Formula; Space group; Case; Method; Remark; Lowest resonance frequency of phonon scattering from scattering phase shifts, sharp and broad resonances alike [THz]
4H-SiC; P63mc; Au on C's site, 4H polytype, hexagonal (h) C site, charge +1; HSE06 (partly with r²SCAN force constants) + T-matrix; "not checked against measurements; the defect's scattering is probably a little low; a charged defect's resonance can depend on the cell's size; from a small supercell, whose images affect the defect strongly"; 1.4
beta-Ga2O3; C2/m; H interstitial (H_{i}), net charge +1 e; r²SCAN + T-matrix; "not checked against measurements; the defect's scattering is probably a little low; a charged defect's resonance can depend on the cell's size"; 5.1
MgO; Fm-3m; Sc on Mg's site, charge +1; HSE06 (partly with r²SCAN force constants) + T-matrix; "not checked against measurements; the defect's scattering is probably a little low; a charged defect's resonance can depend on the cell's size"; 11
ZnO; -; O vacancy, net charge +2 e; r²SCAN + T-matrix; "not checked against measurements; the defect's scattering is probably a little low; a charged defect's resonance can depend on the cell's size; a lower structure may have been missed; this charge state may not be the stable one"; 2.2
cubic diamond (C); -; substitutional Cl (Cl_{C}), charge state -1, 2 unpaired electrons; HSE06 (partly with r²SCAN force constants) + T-matrix; "not checked against measurements; leaves out scattering by the defect's spin or reorientation; from a small supercell, whose images affect the defect strongly"; 9.2
zinc-blende AlP; -; P vacancy, net charge +3 e; r²SCAN + T-matrix; "not checked against measurements; the defect's scattering is probably a little low; a charged defect's resonance can depend on the cell's size; a lower structure may have been missed; this charge state may not be the stable one"; 4.3
BN; F-43m; Fe on B's site, neutral, 5 unpaired electrons; r²SCAN + T-matrix; "not checked against measurements; leaves out scattering by the defect's spin or reorientation"; 7.4
α-Al2O3; R-3c; substitutional Ir on the Al site (Ir_{Al}), neutral charge state; r²SCAN + T-matrix; not checked against measurements; 4.7
zinc-blende BP; -; W interstitial (W_{i}), neutral charge state; r²SCAN + T-matrix; "not checked against measurements; rough, as a distortion around the defect is nearly unstable; its structure depends on the supercell's size"; 2.5
AlN; -; substitutional Ni on the Al site (Ni_{Al}), charge-neutral, N↑ − N↓ = 3; PBEsol (partly with r²SCAN force constants) + T-matrix; "not checked against measurements; leaves out scattering by the defect's spin or reorientation"; 5.2
ZnInGaO4; R3m; substitutional Fe on the Ga site (Fe_{Ga}), ordered configuration, +1 charge state, 4 unpaired spins; HSE06 (partly with r²SCAN force constants) + T-matrix; "not checked against measurements; the defect's scattering is probably a little low; a charged defect's resonance can depend on the cell's size; leaves out scattering by the defect's spin or reorientation; the change in the bonds probably reaches beyond the atoms calculated; the real, disordered material conducts heat much less well"; 5.1